formula	space group	case	method	remark	isotropic hyperfine parameter a for zirconium-91 [MHz]
monoclinic ZrO2	P21/c	F on O's site next to interstitial H, charge +1, spin 1/2, on the O site with 3 Zr at a mean 2.09 Å, about C1 symmetry, nucleus: Zr with 6 O at 2.11 to 2.21 Å and 1 F at 2.23 Å, with the most spin	PBEsol on HSE06 geometries	hardly checked against measurements for such a metal; this charge is never the stable one; much of the isotropic part may be the PAW potential's error; the isotropic part is numerically unsure by about 3 MHz; the orbital term is left out, and may be large; the isotropic part lacks core polarization	36.9